Simulation summary

Zn2Th in P6/mmm | DFT (r2SCAN) | flat-surface solar absorptance: 35 % | LSPR quality factor −ε′/ε″ (λ = 555 nm): 0.75 | optical reflectance for 555 nm light: 71 % | visible light transmission (VLT) at 10 nm film thickness: 18 % | difference in reflectivity between polarization directions at a wavelength of 555 nm: 8 points | plasma frequency anisotropy ωp,mid/ωp,max along the principal axes: 0.83
TiAuAl in P63/mmc | r2SCAN+rVV10 | flat-surface solar absorptance: 47 % | LSPR quality factor −ε′/ε″ (λ = 633 nm): 0.00 | optical reflectance for 633 nm light: 54 % | visible light transmission (VLT) at 10 nm film thickness: 25 % | difference in reflectivity between polarization directions at a wavelength of 633 nm: 4 points | ⟨ε2^inter⟩ (λ = 800–2500 nm): 32.0
BaIn4 in I4/mmm | r2SCAN+rVV10 | flat-surface solar absorptance: 37 % | LSPR quality factor −ε′/ε″ (λ = 633 nm): 0.01 | optical reflectance for 633 nm light: 58 % | visible light transmission (VLT) at 10 nm film thickness: 16 % | difference in reflectivity between polarization directions at a wavelength of 633 nm: 1 points
palladium phosphide sulfide in P213 | DFT (r2SCAN) | flat-surface solar absorptance: 50 % | LSPR quality factor −ε′/ε″ (λ = 633 nm): 0.00 | optical reflectance for 633 nm light: 38 %
LiSn2 in I41/amd | DFT (r2SCAN) | flat-surface solar absorptance: 21 % | LSPR quality factor −ε′/ε″ (λ = 250 nm): 1.80 | optical reflectance for 250 nm light: 71 % | visible light transmission (VLT) at 10 nm film thickness: 17 %
Zr3Si2 in P4/mbm | DFT (r2SCAN) | flat-surface solar absorptance: 47 % | LSPR quality factor −ε′/ε″ (λ = 633 nm): 0.00 | optical reflectance for 633 nm light: 51 % | difference in reflectivity between polarization directions at a wavelength of 633 nm: 2 points | plasma frequency anisotropy ωp,mid/ωp,max along the principal axes: 0.88
PdAs in P63/mmc | DFT (r2SCAN) | flat-surface solar absorptance: 28 % | LSPR quality factor −ε′/ε″ (λ = 633 nm): 1.12 | optical reflectance for 633 nm light: 73 % | visible light transmission (VLT) at 10 nm film thickness: 29 % | difference in reflectivity between polarization directions at a wavelength of 633 nm: 1 points | plasma frequency anisotropy ωp,mid/ωp,max along the principal axes: 0.88
ZrSb2 in Pnma | DFT (r2SCAN) | flat-surface solar absorptance: 47 % | LSPR quality factor −ε′/ε″ (λ = 633 nm): 0.00 | optical reflectance for 633 nm light: 51 %